[DFT (r2SCAN)] baddeleyite (ZrO2), Sr-Ta pair (Sr_{Zr}–Ta_{Zr}), in the q = -1 charge state (remark: such values missed their lab check): initial-state O 1s core-level binding energy shift relative to the pristine crystal for an atom 3.2 Å from the defect center = -0.30 eV, initial-state O 1s core-level binding energy shift relative to the pristine crystal for an atom 3.3 Å from the defect center = -0.55 eV, initial-state O 1s core-level binding energy shift relative to the pristine crystal for an atom 3.4 Å from the defect center = 0.04 eV, initial-state O 1s core-level binding energy shift relative to the pristine crystal for an atom 3.6 Å from the defect center = -0.56 eV, initial-state O 1s core-level binding energy shift relative to the pristine crystal for an atom 3.8 Å from the defect center = 0.10 eV, initial-state O 1s core-level binding energy shift relative to the pristine crystal for an atom 4.1 Å from the defect center = -0.59 eV
[DFT (r2SCAN)] hexagonal La2O3 [P-3m1], Sr on La's site next to a vacancy of O, charge -1, on the O site with 6 La at 2.73 Å (remark: such values missed their lab check): initial-state contribution to the O 1s XPS binding-energy shift from the pristine crystal, averaged over 2 atoms 4.2 Å from the defect centre = -0.09 eV
[DFT (r2SCAN)] bixbyite In2O3 [Ia-3], C on O's site next to Mo on In's site, charge +1, on the In site with 6 O at 2.13 to 2.23 Å (remark: such values missed their lab check): initial-state O 1s core-level binding energy shift relative to the pristine crystal for an atom 2.2 Å from the defect center = 0.87 eV, initial-state O 1s core-level binding energy shift relative to the pristine crystal for an atom 2.3 Å from the defect center = 1.01 eV, initial-state O 1s core-level binding-energy shift relative to the perfect crystal (single atom 2.4 Å from the defect center, lower value of the 2 inequivalent sites at that distance) = 0.40 eV, initial-state O 1s core-level binding energy shift relative to the pristine crystal for an atom 2.4 Å from the defect center (higher value of 2 inequivalent site types at that distance) = 0.91 eV, initial-state O 1s core-level binding energy shift relative to the pristine crystal for an atom 3.3 Å from the defect center = 0.04 eV, initial-state O 1s core-level binding energy shift relative to the pristine crystal for an atom 3.5 Å from the defect center = 0.35 eV
[DFT (r2SCAN)] baddeleyite-type HfO2, Lu-vacancy pair (Lu_{Hf}–V_{O}), q = +1, 3-fold coordinated O site, host O–Hf bond lengths 2.04–2.14 Å (remark: such values missed their lab check): initial-state O 1s core-level binding energy shift relative to the pristine crystal for an atom 5.1 Å from the defect center = 0.65 eV
[DFT (r2SCAN)] monoclinic Ga2O3, In-Mg pair (In_{Ga}–Mg_{Ga}), q = -1, 6-fold coordinated Ga site, host Ga–O bond lengths 1.94–2.07 Å (remark: such values missed their lab check): initial-state O 1s core-level binding-energy shift relative to the perfect crystal (single atom 3.3 Å from the defect center, lower value of the 2 inequivalent sites at that distance) = -1.06 eV, initial-state O 1s core-level binding energy shift relative to the pristine crystal for an atom 3.3 Å from the defect center (higher value of 2 inequivalent site types at that distance) = -0.43 eV, initial-state O 1s core-level binding energy shift relative to the pristine crystal for an atom 3.4 Å from the defect center = -0.42 eV
[DFT (r2SCAN)] zircon (ZrSiO4), Al-F pair (Al_{Si}–F_{O}), in the q = 0 charge state (remark: such values missed their lab check): initial-state O 1s core-level binding energy shift relative to the pristine crystal for an atom 4.1 Å from the defect center = -0.05 eV, initial-state O 1s core-level binding energy shift relative to the pristine crystal for an atom 4.9 Å from the defect center = 0.29 eV
[DFT (r2SCAN)] HfZrO4 [Pc], La on Hf's site next to W on Hf's site, polar orthorhombic phase, Hf and Zr in alternate (001) planes, charge +1 (remark: such values missed their lab check): initial-state O 1s core-level binding energy shift relative to the pristine crystal for an atom 1.0 Å from the defect center = 1.59 eV, initial-state O 1s core-level binding energy shift relative to the pristine crystal for an atom 2.2 Å from the defect center = -0.03 eV, O 1s BE shift vs. the defect-free crystal in the initial-state approximation (single atom 2.5 Å from the defect centre, 3rd highest in value of 3 environments at this distance) = -0.17 eV, O 1s BE(defective) − BE(pristine), initial state only, single atom, 2nd highest value of 3 kinds of site at 2.5 Å from the defect centre = 0.85 eV, oxygen 1s initial-state core-level shift (CLS) in binding energy with respect to the pristine crystal, for the one atom with the highest value among 3 inequivalent types 2.5 Å from the center of the defect = 0.91 eV, initial-state O 1s core-level binding energy shift relative to the pristine crystal for an atom 2.6 Å from the defect center = 0.30 eV
[DFT (r2SCAN)] cubic Y2O3 [Ia-3], N-Si pair (N_{O}–Si_{Y}), q = 0, 6-fold coordinated Y site, host Y–O bond lengths 2.25–2.33 Å (remark: such values missed their lab check): initial-state contribution to the O 1s XPS binding-energy shift from the pristine crystal, averaged over 2 atoms 2.2 Å from the defect centre = 0.59 eV, initial-state O 1s core-level binding energy shift relative to the pristine crystal for an atom 2.3 Å from the defect center = 0.38 eV, initial-state contribution to the O 1s XPS binding-energy shift from the pristine crystal, averaged over 2 atoms 2.9 Å from the defect centre = -0.59 eV, initial-state O 1s core-level binding-energy shift relative to the perfect crystal (single atom 3.6 Å from the defect center, lower value of the 2 inequivalent sites at that distance) = -0.06 eV, initial-state O 1s core-level binding energy shift relative to the pristine crystal for an atom 3.6 Å from the defect center (higher value of 2 inequivalent site types at that distance) = 0.00 eV, initial-state O 1s core-level binding energy shift relative to the pristine crystal for an atom 3.8 Å from the defect center = -0.03 eV